DFT results

- Si (Fd-3m), ordered alloy with Bi on 1 of 16 Si sites, neutral Si15Bi cell of symmetry F-43m, in shear on (111) along [11-2], other stresses relaxed: DFT-r2SCAN elastic strain energy per atom at a shear strain of 1.4% 0.5 meV per atom, elastic strain energy per atom at a shear strain of 3.5% 2.9 meV per atom, elastic strain energy per atom at a shear strain of 7% 10.7 meV per atom, elastic strain energy per atom at a shear strain of 10.5% 22.6 meV per atom, elastic strain energy per atom at a shear strain of 14% 38.9 meV per atom, elastic strain energy per atom at a shear strain of 17.5% 60.2 meV per atom
- Ge (Fd-3m), ordered substitutional alloy with Si occupying 1/2 of the Ge sites, electrically neutral F-43m cell of GeSi, shear loading along [11-2] on (111), fully relaxed apart from the imposed shear: DFT-r2SCAN elastic strain energy per atom at a shear strain of 1.4% 0.7 meV per atom, elastic strain energy per atom at a shear strain of 3.5% 4.4 meV per atom, elastic strain energy per atom at a shear strain of 7% 17.0 meV per atom, elastic strain energy per atom at a shear strain of 10.5% 36.8 meV per atom, elastic strain energy per atom at a shear strain of 14% 62.6 meV per atom, elastic strain energy per atom at a shear strain of 17.5% 93.1 meV per atom